PBEsol run on SrLaTe2 (space group R-3m), wavelength: 1064, thickness: 10 finished: polarization-dependent reflectance difference (1064 nm) = 16 points